Simulation summary

With r²SCAN, we obtain for Ag at the coincidence interface of Rh(111) with Al-terminated α-Al2O3(0001) (one solute atom per 0.75 nm², matched at 3:1 surface cells, rotated by 30°, Al2O3 strained by -2.2% and -2.2%) (remark: not checked against measurements; an idealized interface, with no sites tried inside the Al2O3; the cell's two interfaces act on each other across the thin layer; the host has moments that may be an artifact) a segregation energy from a substitutional site in bulk Rh (negative if bound) (most stable site) of -0.35 eV.

With r²SCAN, we obtain for Ni at the Σ9 symmetric tilt grain boundary with [1-10] tilt axis and (114) habit plane in fcc Rh (solute at the most compressed Rh site of the GB, 1 atom per 1.23 nm²) (remark: this method missed its lab check) a segregation energy from a substitutional site in bulk Rh (negative if bound) of -0.21 eV.

Calculations on Mo at the coincidence interface of Rh(111) with two sheets of graphene (substituting on the most compressed Rh site, one solute atom per 0.81 nm², matched at 13:16 surface cells, rotated by 13.9°, graphene strained by -1.6% and -1.6%) with r2SCAN+rVV10 (remark: not checked against measurements; an idealized interface, with no sites tried inside the graphene) yield a segregation energy from a substitutional site in bulk Rh (negative if bound) of -0.37 eV.

Calculations on Mg segregant at the coincidence interface between Rh(111) and β-Si3N4(0001) (1 solute per 1.56 nm², 25:3 surface unit cell match, twist angle 30°, Si3N4 strain 2% and 2%) with RPBE (remark: not checked against measurements; an idealized interface, with no sites tried inside the Si3N4) yield a segregation energy from a substitutional site in bulk Rh (negative if bound) (most stable site) of -0.68 eV.